β-Si3N4(0001) with 6.0 NH2/nm² and 6.0 NH/nm², band of the antisymmetric N-H stretch of weakly hydrogen-bonded NH2 bonded to Si (2 modes per cell) at the reacting site after the step N-H* + HfBr4 → N-HfBr3* + HBr, in-plane cell area of 1.5 nm² | PBEsol (remark: the product may have lower forms) | ⟨d⟩ of the stretching bonds: 1.023 angstrom
(110)-oriented silicon with hydrogen surface termination outside the reaction site, band of the Si-H stretch of SiH bonded to three Si (one mode per cell) beside the reacting site before the step H2O(g) → OH* + H* (at two bonded surface atoms (bare Si and bare Si)), in-plane cell area of 1.3 nm² | r2SCAN+rVV10 | ⟨d⟩ of the stretching bonds: 1.496 angstrom | interatomic force constant along the bond axis, from the Cartesian Hessian: 15.7 eV/Å²